| crystal | symmetry | case | functional | remark | calculated energy band gap [eV] |
|---|---|---|---|---|---|
| HfO4Ta2 | #141 | - | PBEsol | - | 0.00 |
| Bi2CuO6Ru | #146 | under 6 GPa | optPBE-vdW | not the ground state | 0.00 |
| As4BePbSnZn | #82 | - | HISS | - | 0.74 |
| AlIn5Sb6 | #25 | - | HSE06 | - | 0.56 |
| As2Cl2Hg3 | #2 | - | rVV10 | - | 0.52 |
| Ag4CaP2 | #65 | -0.8% equibiaxial strain in (001) | MS-B86bl | - | 0.00 |
| Cs2GaInSe4 | #5 | - | r2SCAN+D4 | - | 2.77 |
| Al4As4InSb | #160 | +0.5% equibiaxial strain in (11-20) | r2SCAN+rVV10 | - | 0.95 |